Calculated properties

Within the study of a defect (r2SCAN, against HSE06's band edges), a Si interstitial in α-Mg₂O₄Si is found to have an energy of formation of the defect with the Fermi energy at the gap centre, in the growth limit that favours it of 4.30 eV and a formation energy of the interstitial with the Fermi level at midgap, referenced to the pure element of 4.30 eV.
Within r2SCAN, the (21-1) surface of Ti4TaV (C2/m) is found to have a workfunction of 3.37 eV.